Simulation summary

| Formula | System | Theory | Remark | Result |
|---|---|---|---|---|
| gaseous CoMe(CO)2 | name: dicarbonyl(methyl)cobalt | CCSD(T)//ωB97X-D3(BJ) | not checked against measurements | vertical ionization energy 8.33 eV; vertical electron affinity 1.05 eV; adiabatic electron affinity 1.58 eV; anion vertical detachment energy 1.69 eV |
| gaseous BFI2 | name: fluorodiiodoborane | r2SCAN-D4//ωB97X-D3(BJ) | this method's mean absolute error is over its lab check's limit | vertical ionization energy 9.34 eV |